DFT results

crystal, case, theory, remark, result
bare W(110), "HfCl4 adsorbed on a full inhibitor layer of hexanethiol (bound by HexSH → C6H13S* + ½ H2; 6.1 per nm²), less one molecule per cell,, 1.48 nm² cell", transition-state theory on rev-vdW-DF2//r²SCAN+rVV10, not checked against measurements; the reference layer relaxed to a lower form; with estimated vibrations, log10 of the rate constant of molecular desorption in s⁻¹ (150 °C) 12.6
clean Ru(0001) surface, "(ethylcyclopentadienyl)(pyrrolyl)ruthenium adsorbed on a full inhibitor layer of butanethiol (bound by BuSH → C4H9S* + ½ H2; 5.7 per nm²), 1.57 nm² cell", transition-state theory on optB88-vdW//r²SCAN+rVV10, not checked against measurements; with estimated vibrations, log10 of the rate constant of molecular desorption in s⁻¹ (150 °C) 11.1; log10 of the rate constant of molecular desorption in s⁻¹ (250 °C) 12.4
clean Mo(110) surface, "dicarbonyl(methylcyclopentadienyl)(nitrosyl)molybdenum adsorbed on a full inhibitor layer of bis(dimethylamino)dimethylsilane (bound by SiMe2(NMe2)2 → SiC6H17N2* + ½ H2; 2.0 per nm²), 1.54 nm² cell", transition-state theory on rev-vdW-DF2//r²SCAN+rVV10, not checked against measurements; with estimated vibrations, log10 of the rate constant of molecular desorption in s⁻¹ (150 °C) 12.1
bare Cu(111), "trimethylaluminium adsorbed on a full inhibitor layer of acetic acid (bound by AcOH → C2H3O2* + ½ H2; 6.7 per nm²), 1.48 nm² cell", transition-state theory on r²SCAN+rVV10, not checked against measurements; with estimated vibrations, log10 of the rate constant of molecular desorption in s⁻¹ (150 °C) 12.7
a-HfO2 with a surface OH coverage of 6.7 per nm², "full inhibitor layer of trimethylamine (bound by NMe3 → NMe3*), 1.19 nm² cell, 1.7 molecules per nm²", transition-state theory on ωB97M-V//r²SCAN+rVV10, r2SCAN+rVV10 missed its lab check on layers' densities and losses; one more molecule would fit; one patch of a glass that a learned potential made; this layer may not form, log10 of the rate constant of molecular desorption in s⁻¹ (150 °C) 9.2; log10 of the rate constant of molecular desorption in s⁻¹ (250 °C) 10.7; log10 of the rate constant of molecular desorption in s⁻¹ (350 °C) 11.8; log10 of the rate constant of molecular desorption in s⁻¹ (450 °C) 12.5
"methylated amorphous SiO2 (a model of SiOCH), with 2.8 Si-CH3 and 1.4 OH per nm²", "tricarbonyl(2,3-dimethylbutadiene)ruthenium adsorbed on a full inhibitor layer of (dimethylamino)trimethylsilane (bound by SiMe3(NMe2) + H* → SiC3H9* + C2H7N; 0.7 per nm²), 1.45 nm² cell", transition-state theory on ωB97M-V//r²SCAN+rVV10, not checked against measurements; one patch of a glass that a learned potential made; the slab may have a lower form; with estimated vibrations, log10 of the rate constant of molecular desorption in s⁻¹ (150 °C) 11.7; log10 of the rate constant of molecular desorption in s⁻¹ (250 °C) 13.0
a-Al2O3 with a surface OH coverage of 7.2 per nm², "dicarbonyl(methylcyclopentadienyl)(nitrosyl)molybdenum adsorbed on a full inhibitor layer of acetic acid (bound by AcOH + OH* → C2H3O2* + H2O; 5.4 per nm²), 1.11 nm² cell", transition-state theory on rev-vdW-DF2//r²SCAN+rVV10, not checked against measurements; one patch of a glass that a learned potential made; the reference layer relaxed to a lower form; the slab has a lower form; with estimated vibrations, log10 of the rate constant of molecular desorption in s⁻¹ (150 °C) 12.9
"OH- and NH-terminated β-Si3N4(0001) (6.0 OH/nm², 6.0 NH/nm²)", "RuO4 adsorbed, 1.50 nm² cell", transition-state theory on rev-vdW-DF2//r²SCAN+rVV10, not checked against measurements; the slab has a lower form, log10 of the rate constant of molecular desorption in s⁻¹ (150 °C) 12.8
bare TiN(100), "tetrakis(dimethylamido)hafnium adsorbed on a full inhibitor layer of pyridine (bound by pyridine → C5H4N* + ½ H2; 4.5 per nm²), 1.78 nm² cell", transition-state theory on r²SCAN+rVV10, not checked against measurements; with estimated vibrations, log10 of the rate constant of molecular desorption in s⁻¹ (150 °C) 12.3